| Compound | System | Theory | Remark | Result |
|---|---|---|---|---|
| fluorinated monoclinic HfO2(-111), with 18.3 F per nm² | one impact of a neutral 25 eV H atom, incident along the normal, on a line that passes 1.14 Å from F 1.0 Å above the top and 1.30 Å from Hf 0.5 Å below the top, slab at 0 K, depths below the host's highest atom, negative above it | r2SCAN molecular dynamics | the slab is thin for this impact; one trajectory, not a mean | depth z of the projectile 5.7 fs into the simulation 0.23 angstrom; depth z of the projectile 6.7 fs into the simulation 0.84 angstrom; depth z of the projectile 14.8 fs into the simulation 4.89 angstrom; depth z of the projectile 25.5 fs into the simulation 5.24 angstrom; depth z of the projectile 30.4 fs into the simulation 4.99 angstrom; depth z of the projectile 34.3 fs into the simulation 6.68 angstrom |
| clean (100) surface of silicon with buckled dimers in a p(2×2) arrangement | one impact of a neutral 35 eV Ar atom, normal impact on a slab at 0 K, aimed 0.1 Å away from the topmost Si, with a top Si atom 0.10 Å off the incident axis and another Si, 1.4 Å deep, 1.82 Å off it, signed depth from the topmost host atom, negative outward | r2SCAN molecular dynamics | one trajectory, not a mean | depth z of the projectile 1 fs into the simulation -3.77 angstrom; depth z of the projectile 6 fs into the simulation -3.12 angstrom; depth z of the projectile 11 fs into the simulation -2.47 angstrom; depth z of the projectile 16.2 fs into the simulation -1.82 angstrom; depth z of the projectile 22 fs into the simulation -1.19 angstrom; depth z of the projectile 42 fs into the simulation -0.58 angstrom |
| bare Pt(111) | one impact of a neutral 6.8 eV Xe atom, incident at 45° from the normal, on a line that passes 1.37 Å from Pt at the top and 0.74 Å from Pt at the top, slab at 0 K, depths below the host's highest atom, negative above it | r2SCAN molecular dynamics | one trajectory, not a mean | depth z of the projectile 1.3 fs into the simulation -4.38 angstrom; depth z of the projectile 24 fs into the simulation -3.87 angstrom; depth z of the projectile 44.4 fs into the simulation -3.40 angstrom; depth z of the projectile 64.9 fs into the simulation -2.94 angstrom; depth z of the projectile 85.6 fs into the simulation -2.49 angstrom; depth z of the projectile 107.9 fs into the simulation -2.09 angstrom |
| clean W(110) | one impact of a neutral 50 eV Ar atom, incident at 90° to the surface plane, undeflected path 0.87 and 0.84 Å from W atoms at the top and 2.1 Å below it, respectively, target temperature 0 K, depth increasing inward from the highest host atom | r2SCAN molecular dynamics | one trajectory, not a mean | depth z of the projectile 24 fs into the simulation -0.91 angstrom; depth z of the projectile 30.2 fs into the simulation -0.76 angstrom; depth z of the projectile 44.3 fs into the simulation -1.35 angstrom; depth z of the projectile 56.2 fs into the simulation -2.47 angstrom; depth z of the projectile 62 fs into the simulation -3.03 angstrom; depth z of the projectile 73.5 fs into the simulation -4.16 angstrom |